Calculated properties

MgCu8In3 in Cm, Cd substituting for In (next to 12 Cu, 1 In and 3 Mg), 1 in 9 | vdW-DF3-opt2 | DOS near EF (about ±0.4 eV): 0.363 states/eV per atom
BiSn3Pd12 in P4/mmm, no. 123, neutral Sn-on-Pd antisite (Sn(Pd)) (site 4 of 5), 32-atom cell | GGA-PBEsol | DOS near EF (about ±0.4 eV): 0.463 states/eV per atom
A15 SnV3 | r2SCAN+SOC | DOS near EF (about ±0.4 eV): 1.260 states/eV per atom
Ni9Co2Rh in P4/mmm, no. 123 | GGA-PBEsol | DOS near EF (about ±0.4 eV): 1.434 states/eV per atom | spin polarisation in the vicinity of the Fermi level: -59.64 % | maximum site-projected spin moment: 1.786 μ_B
dititanium nitride in P-3m1, no. 164 | r2SCAN+D3(BJ)-ATM | DOS near EF (about ±0.4 eV): 0.746 states/eV per atom
SnCuRhMg in F-43m, no. 216 | SCAN | DOS near EF (about ±0.4 eV): 0.385 states/eV per atom
L12 AuCu3 in Pm-3m | DFT-LDA | DOS near EF (about ±0.4 eV): 0.270 states/eV per atom
WMo3Si4Ge4 in Immm, no. 71 | optPBE-vdW | DOS near EF (about ±0.4 eV): 0.183 states/eV per atom
Ti3Cu in Pm-3n, neutral B interstitial, 32-atom cell | r²SCAN | DOS near EF (about ±0.4 eV): 1.038 states/eV per atom
BaFeNiP2 in C2, neutral Ba vacancy, 30-atom cell | r2SCAN+rVV10 | DOS near EF (about ±0.4 eV): 0.491 states/eV per atom | total spin magnetic moment of the cell: 0.000 μ_B | maximum site-projected spin moment: 2.392 μ_B
TiAl2 in I41/amd, Mg substituting for Ti, 12.5% Mg | GGA-PBEsol | DOS near EF (about ±0.4 eV): 0.454 states/eV per atom
Ga3Pd2Y2 in C2/m, no. 12, neutral Pd monovacancy (V(Pd)), 28-atom cell | vdW-DF-C09 | DOS near EF (about ±0.4 eV): 0.599 states/eV per atom
In2Ni9Sc in R-3m, no. 166 | r²SCAN | DOS near EF (about ±0.4 eV): 0.925 states/eV per atom | spin polarisation in the vicinity of the Fermi level: -39.62 % | maximum site-projected spin moment: 0.473 μ_B
Al6CuNi2Rh3 in C2/m, no. 12, Ag replacing Rh (Ag(Rh)) (site 1 of 2), 1 in 9 | GGA-PBEsol | DOS near EF (about ±0.4 eV): 0.430 states/eV per atom
Ti3NbZn8 in P3m1, Al substituting for Zn (site 1 of 4), 1 in 24 | GGA-PBEsol | DOS near EF (about ±0.4 eV): 0.801 states/eV per atom | spin polarisation in the vicinity of the Fermi level: -10.91 % | total spin magnetic moment of the cell: 8.461 μ_B | maximum site-projected spin moment: 0.969 μ_B
TaW2MoS8 in Cm, neutral Mo-on-W antisite (site 2 of 2), 24-atom cell | HSE06+D3(BJ) | DOS near EF (about ±0.4 eV): 0.180 states/eV per atom
Al3Ti3Si2C4 in P-3m1, no. 164, neutral Ti-on-Al antisite (Ti(Al)) (6-fold site), 48-atom cell | GGA-PBEsol | DOS near EF (about ±0.4 eV): 0.239 states/eV per atom
Sn2MoNbS8 in Pmm2, no. 25, Ti replacing Sn (Ti(Sn)) (site 2 of 2), 1 in 4 | r2SCAN+SOC | DOS near EF (about ±0.4 eV): 0.413 states/eV per atom
PtPd2Al in I4/mcm | r²SCAN | DOS near EF (about ±0.4 eV): 0.549 states/eV per atom
Cu2Mg2Ca in C2/m, no. 12, neutral Mg-on-Cu antisite (Mg(Cu)), 45-atom cell | r²SCAN | DOS near EF (about ±0.4 eV): 0.429 states/eV per atom
LaY3Bi2AsTe in C2/m | GGA-PBEsol | DOS near EF (about ±0.4 eV): 0.336 states/eV per atom | ΔE_mix vs. P2/m La4Bi2AsTe and P2/m Y4Bi2AsTe: 23.75 meV per atom
TiNi4 in I4/m | GGA-PBEsol | DOS near EF (about ±0.4 eV): 1.240 states/eV per atom | Hill shear modulus: 76.61 GPa | VRH Young's modulus: 205.3 GPa | elastic stiffness c11: 304.1 GPa | elastic stiffness c12: 153.6 GPa | elastic stiffness c13: 183.8 GPa
Ta3Nb2C5 in Immm, neutral Ta vacancy (site 1 of 2), 50-atom cell | HSE | DOS near EF (about ±0.4 eV): 0.244 states/eV per atom
Ru6Pd in C2/m, no. 12 | r2SCAN+SOC | DOS near EF (about ±0.4 eV): 1.070 states/eV per atom